Calculated properties

Task: estimate the r2SCAN+rVV10 result for AlMgH5 [C2221, #20].
Answer: lattice thermal conductivity along a at 300 K by the Boltzmann equation in r2SCAN 14.67 W/(m K), lattice thermal conductivity along b at 300 K by the Boltzmann equation in r2SCAN 14.30 W/(m K), lattice thermal conductivity along c at 300 K by the Boltzmann equation in r2SCAN 22.21 W/(m K), free path beyond which half of the heat is carried at 300 K by the Boltzmann equation in r2SCAN 65.9 nm, mean lattice thermal conductivity with one isotope of each element at 300 K by the Boltzmann equation in r2SCAN 17.98 W/(m K) and share of the heat-carrying phonons' scattering that is by four-phonon collisions at 300 K by the Boltzmann equation in r2SCAN 5.2 %

Q: What does r2SCAN+rVV10 give for Al2TeSe4 [I4/m, #87]?
A: The lattice thermal conductivity along a at 300 K by the Boltzmann equation in r2SCAN is 4.13 W/(m K), the lattice thermal conductivity along b at 300 K by the Boltzmann equation in r2SCAN is 4.13 W/(m K), the lattice thermal conductivity along c at 300 K by the Boltzmann equation in r2SCAN is 6.45 W/(m K), the free path beyond which half of the heat is carried at 300 K by the Boltzmann equation in r2SCAN is 52.1 nm, the mean lattice thermal conductivity with one isotope of each element at 300 K by the Boltzmann equation in r2SCAN is 5.03 W/(m K) and the share of the heat-carrying phonons' scattering that is by four-phonon collisions at 300 K by the Boltzmann equation in r2SCAN is 7.0 %.

Task: estimate the r2SCAN+rVV10 result for LiSr2AlGe2 [Ibam] (remark: without scattering by electrons; metallic, and in good metals electrons carry most of the heat; the lattice part leaves out scattering by electrons, so may be too high).
Answer: lattice thermal conductivity along a at 300 K by the Boltzmann equation in r2SCAN 4.44 W/(m K), lattice thermal conductivity along b at 300 K by the Boltzmann equation in r2SCAN 3.08 W/(m K), lattice thermal conductivity along c at 300 K by the Boltzmann equation in r2SCAN 4.76 W/(m K), mean lattice thermal conductivity with one isotope of each element at 300 K by the Boltzmann equation in r2SCAN 4.27 W/(m K) and lattice thermal conductivity in its best direction at 300 K by the Boltzmann equation in r2SCAN 4.76 W/(m K)

Task: estimate the r2SCAN+rVV10 result for CdMg3Te4 [P-43m, #215].
Answer: lattice thermal conductivity along a at 300 K by the Boltzmann equation in r2SCAN 6.62 W/(m K), lattice thermal conductivity along b at 300 K by the Boltzmann equation in r2SCAN 6.62 W/(m K), lattice thermal conductivity along c at 300 K by the Boltzmann equation in r2SCAN 6.62 W/(m K), free path beyond which half of the heat is carried at 300 K by the Boltzmann equation in r2SCAN 122.5 nm, mean lattice thermal conductivity with one isotope of each element at 300 K by the Boltzmann equation in r2SCAN 6.79 W/(m K) and share of the heat-carrying phonons' scattering that is by four-phonon collisions at 300 K by the Boltzmann equation in r2SCAN 19.4 %

Q: What does r2SCAN meta-GGA give for LaLuP2O8 [I-4m2, #119]?
A: The lattice thermal conductivity along a at 300 K by the Boltzmann equation in r2SCAN is 4.89 W/(m K), the lattice thermal conductivity along b at 300 K by the Boltzmann equation in r2SCAN is 4.89 W/(m K), the lattice thermal conductivity along c at 300 K by the Boltzmann equation in r2SCAN is 5.83 W/(m K), the free path beyond which half of the heat is carried at 300 K by the Boltzmann equation in r2SCAN is 22.0 nm, the mean lattice thermal conductivity with one isotope of each element at 300 K by the Boltzmann equation in r2SCAN is 5.22 W/(m K) and the share of the heat-carrying phonons' scattering that is by four-phonon collisions at 300 K by the Boltzmann equation in r2SCAN is 7.6 %.

Q: What does r2SCAN meta-GGA give for CrIn3O6 [R-3, #148] (remark: without scattering by spins)?
A: The lattice thermal conductivity along a at 300 K by the Boltzmann equation in r2SCAN is 14.39 W/(m K), the lattice thermal conductivity along b at 300 K by the Boltzmann equation in r2SCAN is 14.39 W/(m K), the lattice thermal conductivity along c at 300 K by the Boltzmann equation in r2SCAN is 12.15 W/(m K), the mean lattice thermal conductivity with one isotope of each element at 300 K by the Boltzmann equation in r2SCAN is 13.65 W/(m K) and the lattice thermal conductivity in its best direction at 300 K by the Boltzmann equation in r2SCAN is 14.39 W/(m K).

Task: estimate the r2SCAN meta-GGA result for chalcopyrite AgGaSe2 [I-42d].
Answer: lattice thermal conductivity along a at 300 K by the Boltzmann equation in r2SCAN 0.85 W/(m K), lattice thermal conductivity along b at 300 K by the Boltzmann equation in r2SCAN 0.85 W/(m K), lattice thermal conductivity along c at 300 K by the Boltzmann equation in r2SCAN 0.74 W/(m K), free path beyond which half of the heat is carried at 300 K by the Boltzmann equation in r2SCAN 8.1 nm, mean lattice thermal conductivity with one isotope of each element at 300 K by the Boltzmann equation in r2SCAN 0.82 W/(m K) and share of the heat-carrying phonons' scattering that is by four-phonon collisions at 300 K by the Boltzmann equation in r2SCAN 35.0 %
When it is measured, the thermal conductivity is 1.1 W/(m K) (single crystal, in the basal plane) and the thermal conductivity is 1 W/(m K) (single crystal, along c).

Task: estimate the r2SCAN+rVV10 result for ZnCd2CaSe4 [I-42m, #121].
Answer: lattice thermal conductivity along a at 300 K by the Boltzmann equation in r2SCAN 1.93 W/(m K), lattice thermal conductivity along b at 300 K by the Boltzmann equation in r2SCAN 1.93 W/(m K), lattice thermal conductivity along c at 300 K by the Boltzmann equation in r2SCAN 1.69 W/(m K), free path beyond which half of the heat is carried at 300 K by the Boltzmann equation in r2SCAN 17.2 nm, mean lattice thermal conductivity with one isotope of each element at 300 K by the Boltzmann equation in r2SCAN 1.86 W/(m K) and share of the heat-carrying phonons' scattering that is by four-phonon collisions at 300 K by the Boltzmann equation in r2SCAN 17.1 %

Q: What does r2SCAN meta-GGA give for lithium aluminum selenide [Pna21, #33]?
A: The lattice thermal conductivity along a at 300 K by the Boltzmann equation in r2SCAN is 9.05 W/(m K), the lattice thermal conductivity along b at 300 K by the Boltzmann equation in r2SCAN is 8.56 W/(m K), the lattice thermal conductivity along c at 300 K by the Boltzmann equation in r2SCAN is 9.85 W/(m K), the free path beyond which half of the heat is carried at 300 K by the Boltzmann equation in r2SCAN is 163.3 nm, the mean lattice thermal conductivity with one isotope of each element at 300 K by the Boltzmann equation in r2SCAN is 9.57 W/(m K) and the share of the heat-carrying phonons' scattering that is by four-phonon collisions at 300 K by the Boltzmann equation in r2SCAN is 11.0 %.

Task: estimate the r2SCAN meta-GGA result for Sc2O2Se [P63/mmc, #194].
Answer: lattice thermal conductivity along a at 300 K by the Boltzmann equation in r2SCAN 13.48 W/(m K), lattice thermal conductivity along b at 300 K by the Boltzmann equation in r2SCAN 13.48 W/(m K), lattice thermal conductivity along c at 300 K by the Boltzmann equation in r2SCAN 12.74 W/(m K), free path beyond which half of the heat is carried at 300 K by the Boltzmann equation in r2SCAN 26.3 nm, mean lattice thermal conductivity with one isotope of each element at 300 K by the Boltzmann equation in r2SCAN 13.66 W/(m K) and share of the heat-carrying phonons' scattering that is by four-phonon collisions in r2SCAN at 300 K 4.14 %

Q: What does r2SCAN meta-GGA give for Y4CaSi3O13 [P63, #173]?
A: The lattice thermal conductivity along a at 300 K by the Boltzmann equation in r2SCAN is 1.44 W/(m K), the lattice thermal conductivity along b at 300 K by the Boltzmann equation in r2SCAN is 1.44 W/(m K), the lattice thermal conductivity along c at 300 K by the Boltzmann equation in r2SCAN is 1.77 W/(m K), the free path beyond which half of the heat is carried at 300 K by the Boltzmann equation in r2SCAN is 4.7 nm, the mean lattice thermal conductivity with one isotope of each element at 300 K by the Boltzmann equation in r2SCAN is 1.56 W/(m K) and the share of the heat-carrying phonons' scattering that is by four-phonon collisions at 300 K by the Boltzmann equation in r2SCAN is 14.8 %.

Q: What does r2SCAN meta-GGA give for olivine-type Mn2SiS4 [Pnma] (remark: without scattering by spins)?
A: The lattice thermal conductivity along a at 300 K by the Boltzmann equation in r2SCAN is 1.68 W/(m K), the lattice thermal conductivity along b at 300 K by the Boltzmann equation in r2SCAN is 2.41 W/(m K), the lattice thermal conductivity along c at 300 K by the Boltzmann equation in r2SCAN is 3.36 W/(m K), the mean lattice thermal conductivity with one isotope of each element at 300 K by the Boltzmann equation in r2SCAN is 2.52 W/(m K) and the lattice thermal conductivity in its best direction at 300 K by the Boltzmann equation in r2SCAN is 3.36 W/(m K).